First-principles data

Q: What does r2SCAN give for tetragonal ordered Sr2MgW0.6Mo0.4O6 [I4/m, No. 87]?
A: The dNN(Mo–O) is 1.91 Å, the dNN(W–O) is 1.92 Å, the dNN(Mg–O) is 2.06 Å and the dNN(Sr–O) is 2.61 Å.

Task: estimate the r2SCAN+U+rVV10 result for triclinic Fe(CO3)(SO4) [P-1, No. 2].
Answer: dNN(C–O) 1.24 Å, dNN(S–O) 1.47 Å and dNN(Fe–O) 1.96 Å

Task: estimate the r2SCAN+rVV10 result for tetragonal LaPuO2I2 [P4mm, No. 99].
Answer: dNN(Pu–O) 2.35 Å, dNN(La–O) 2.38 Å, dNN(Pu–I) 3.42 Å and dNN(La–I) 3.45 Å

Q: What does r2SCAN+rVV10 give for C5H10BrN3O [P-1]?
A: The dNN(H–O) is 0.97 Å, the dNN(H–N) is 1.01 Å, the dNN(C–H) is 1.08 Å, the dNN(C–N) is 1.34 Å and the dNN(H–Br) is 2.38 Å.

Q: What does r2SCAN+rVV10 give for CuAl2Se3I [Cm]?
A: The dNN(Al–Se) is 2.38 Å, the dNN(Cu–Se) is 2.40 Å and the dNN(Al–I) is 2.52 Å.

Q: What does r2SCAN+rVV10 give for orthorhombic K2NaMgBr5 [Cmc2_1, No. 36]?
A: The dNN(Mg–Br) is 2.51 Å, the dNN(Na–Br) is 2.88 Å and the dNN(K–Br) is 3.14 Å.

Q: What does r2SCAN give for orthorhombic ordered Ba0.625Sr0.375 [Cmmm, No. 65]?
A: The dNN(Ba–Sr) is 4.33 Å and the shortest Ba–Ba bond length is 4.35 Å.

Task: estimate the r2SCAN result for Ag3CmS3 [R-3].
Answer: dNN(Ag–S) 2.61 Å and nearest-neighbour distance d(Cm–S) 2.81 Å

Task: estimate the r2SCAN+U result for triclinic Ca2NiSbO6 [P-1, No. 2].
Answer: dNN(Ni–O) 1.91 Å, dNN(Sb–O) 1.96 Å and dNN(Ca–O) 2.32 Å

Task: estimate the r2SCAN result for Zr2Pt3Zn [P4mm].
Answer: dNN(Zr–Pt) 2.73 Å and dNN(Pt–Zn) 2.74 Å

Q: What does r2SCAN give for tetragonal Ni4Rh4Zn [I4/mmm, No. 139]?
A: The shortest Ni–Ni bond length is 2.50 Å, the shortest Rh–Rh bond length is 2.56 Å and the dNN(Rh–Zn) is 2.62 Å.

Task: estimate the r2SCAN result for rhombohedral SrIr12B6 [R-3m, No. 166].
Answer: dNN(Ir–B) 2.22 Å and dNN(Sr–B) 3.34 Å

Q: What does r2SCAN+rVV10 give for rhombohedral K8OBr3Cl3 [R-3m, No. 166]?
A: The dNN(K–O) is 2.61 Å, the dNN(K–Cl) is 3.11 Å and the dNN(K–Br) is 3.22 Å.

Task: estimate the r2SCAN+U result for Cs3Cd2PuBr9 [P-3m1].
Answer: dNN(Cd–Br) 2.77 Å, dNN(Pu–Br) 2.92 Å and dNN(Cs–Br) 3.94 Å

Task: estimate the r2SCAN result for monoclinic K3LiAuO4 [C2/c, No. 15].
Answer: dNN(Li–O) 1.91 Å, dNN(Au–O) 1.98 Å and dNN(K–O) 2.68 Å

Q: What does r2SCAN give for monoclinic Ba8PdAu2 [C2/m, No. 12]?
A: The dNN(Ba–Pd) is 3.14 Å and the dNN(Ba–Au) is 3.29 Å.